Calculated properties

- Ca2AgGa7 [P-4m2, no. 115]: r²SCAN field gradient Vzz (Ca) 0.87 ×10²¹ V/m², field gradient's asymmetry (Ca) 0.96, quadrupole coupling size (Ca) 0.855 MHz, highest NQR line (Ca) 0.165 MHz, field gradient Vzz (Ag) -5.06 ×10²¹ V/m², field gradient's asymmetry (Ag) 0.00
- SrPd3Cu2 [P6/mmm, no. 191]: r²SCAN permittivity at 633 nm (ε1) -5.0, permittivity at 633 nm (ε2) 22
- Pt2CuZn [Fm-3m, no. 225]: r²SCAN mean Bader basin volume (Pt) 17.6 Å³, mean Bader basin volume (Cu) 10.0 Å³, mean Bader basin volume (Zn) 9.7 Å³
- Pt4Sn5 [P63/mmc, no. 194]: r²SCAN reflectance (450 nm) 57 %, reflectance (550 nm) 54 %, reflectance (633 nm) 53 %, reflectance (650 nm) 54 %